Simulation summary

Compound; Space group; System; Functional; Remark; Result
Nb2InC MAX phase; P63/mmc; B substituting for C, 1 in 8; LAK; doubtful: it includes the strain energy of another functional's geometry; energy of substitution -0.1 eV
scandium indium oxide (ScInO3); R32, #155; neutral In vacancy defect, 40 atoms per supercell, pure elements as reference; MACE-MPA-0 (machine-learned potential); -; E_f 7.3 eV